First-principles data

Calculations on Y8P3Te4S (space group R-3m) with r2SCAN+rVV10 yield a wavelength at the reflectance minimum of 410 nm and a reflectance R(λ_dip) of 25 %. Calculations on zirconium titanium sulfide (Zr2TiS6) (space group C2/m) with r2SCAN+rVV10 yield a magnitude of CQ(Ti) of 10.8 MHz and a highest nuclear quadrupole resonance frequency of titanium of 2.31 MHz. With r2SCAN+rVV10, we obtain for sodium erbium yttrium selenide (Na2ErYSe4) (space group P2/m) a hole mass along the b-axis of 0.54 m0, a mh* (∥ a) of 0.54 m0 and an out-of-plane hole effective mass (⊥ ab) of 2.8 m0. With r2SCAN+U, we obtain for Co2MnFe3(PO4)6 (space group R3) a magnetic moment of 0.14 μ_B/atom. Calculations on cesium strontium manganese bromide (Cs3SrMn2Br9) (space group P-3m1) with r2SCAN+U+rVV10 yield a NN Mn–Br separation of 2.66 Å, a NN Sr–Br separation of 2.94 Å and a NN Cs–Br separation of 3.87 Å. With r2SCAN+rVV10, we obtain for cesium rubidium lead bromide (CsRb2PbBr5) (space group Immm) a formation enthalpy of -1.66 eV per atom. Calculations on titanium zinc germanide (Ti4ZnGe7) (space group I-4m2) with r2SCAN yield an absorption cross section per particle volume (C_abs/V) for a small sphere immersed in water, 400 to 700 nm of 9.4 μm²/μm³ and an absorption cross section per particle volume (C_abs/V) for a small sphere immersed in water, 700 to 1350 nm of 3.7 μm²/μm³. Calculations on TaV2Sn (space group Ama2) with r2SCAN yield a theoretical electronic band gap of 0.00 eV. With r2SCAN, we obtain for cerium palladium phosphide (CePdP) (space group P63/mmc) a color coordinate L* of 74, an a* (CIELAB colour) of 1, a color parameter b* of 8 and a C* (CIELAB color) of 8. With r2SCAN, we obtain for intermetallic Ba3In4Al2 (space group C2/m) a formation enthalpy of -0.49 eV per atom. With r2SCAN, we obtain for intermetallic LaIr3Zn2 (space group P6/mmm) a theoretical electronic band gap of 0.00 eV. Calculations on intermetallic ScCoGa4 (space group Cmcm) with r2SCAN yield a number of 4p electrons per gallium atom in filled states of 2.2 and an occupied Ga 4p band centre relative to EF of -3.86 eV.